First-principles data

Crystal & Space group & Method & Remark & Result & experiment \\
\hline
BiIn$_{31}$Te$_{32}$S$_{16}$ & Cm & HSEsol & - & total magnetic moment per atom 0.00 Bohr magnetons per atom & - \\
Rb$_{3}$CoF$_{6}$ & Fm-3m & r²SCAN+rVV10 & - & theoretical density 4.17 g/cm3; energy relative to the most stable decomposition products -27 meV atom⁻¹; cohesive energy 4.05 eV per atom & - \\
TbAuCd & P-62m & r²SCAN & 4f moments left out & total magnetic moment per atom 0.00 Bohr magnetons per atom & - \\
La6ZnSb15 & Imm2 & r²SCAN+rVV10 & - & mean atomic volume 29.9 Å^3/atom & - \\
CuTa$_{2}$Te$_{4}$ & P2$_{1}$/m & r²SCAN+rVV10 & - & theoretical density 9.22 g/cm3; energy relative to the most stable decomposition products 28 meV atom⁻¹; cohesive energy 4.75 eV per atom; total DOS at the Fermi energy 0.37 per eV per atom & - \\
Ir$_{3}$Si & I4/mcm & r²SCAN & - & enthalpy of formation -0.40 eV per atom & formation enthalpy -36.7 kcal/mol (298 K) \\
β-GaAlO$_{3}$ & - & r²SCAN+rVV10 & - & theoretical density 4.83 g/cm3; cohesive energy 5.79 eV per atom & - \\
NaAuIn2 & Cmcm & r²SCAN & - & theoretical density 8.07 g/cm3; energy relative to the most stable decomposition products -45 meV atom⁻¹; cohesive energy 2.71 eV per atom; total DOS at the Fermi energy 0.31 per eV per atom & - \\